Computed values

Formula  System  Theory  Remark  Result
a free-standing (110) film of 8 cation layers cut from polar orthorhombic (Pca21) HfO2  polar axis c, at +3% biaxial strain, bare  r2SCAN on r2SCAN+rVV10 geometries  not checked against measurements; it may have no barrier to the lower form; only metastable  surface energy (mean of both faces, relative to the equally strained crystal) 1.66 J/m²; energy relative to the bulk monoclinic (P21/c) phase without strain 629.4 meV per cation; magnitude of the difference between its faces' vacuum levels 0.00 eV
free-standing Hf₀.₅Zr₀.₅O₂ slab (parent phase: polar orthorhombic Pca21, orientation: (110), cation layers: 8)  polar axis c, Hf and Zr in alternate planes, with 1 × (O added as a peroxide) on each face per 37 Å² cell  r2SCAN on r2SCAN+rVV10 geometries  not checked against measurements  surface energy (mean of both faces, relative to the crystal and free O2 at 0 K) 1.74 J/m²; energy relative to the bulk monoclinic (P21/c) phase and free O2 at 0 K 555.9 meV per cation; energy of the crystal that it was cut from relative to the bulk monoclinic (P21/c) phase 55.3 meV per cation; energy change from the bare film (per O added as a peroxide, taking up O2, negative if favorable) 0.047 eV; magnitude of the difference between its faces' vacuum levels 0.01 eV
a free-standing (001) film of 6 cation layers cut from polar orthorhombic (Pca21) ZrO2  polar axis c, 1×2 cell, with 1 × (O²⁻ added on the positive face and O²⁻ taken off on the negative face) per 53 Å² cell  HSE06 on r2SCAN+rVV10 geometries  not checked against measurements; it may have no barrier to the lower form; only metastable  surface energy (mean of both faces) 1.71 J/m²; energy relative to the bulk monoclinic (P21/c) phase 537.4 meV per cation; vacuum level at the polarization's positive face minus that at its negative face -0.53 eV